First-principles data

bare TiN(100) versus amorphous SiO2 with 4.1 OH per nm², initial uptake of Mo(C6H6)2 after the inhibitor acetic acid (100 Pa; a full layer wherever it stays), precursor at 10 Pa; transition-state theory on optB88-vdW//r²SCAN+rVV10 (no better than guessing on published processes) (remark: r2SCAN+rVV10 missed its lab check on sticking probabilities; first steps on ideal surfaces, not a film's selectivity; one patch of a glass that a learned potential made; the slab has a lower form; this approach missed its lab check on selectivity; uptake on SiO2 is rough; uptake on TiN(100) is rough); log10 of the uptake rate on TiN(100) over that on SiO2 at 150 °C: -23.2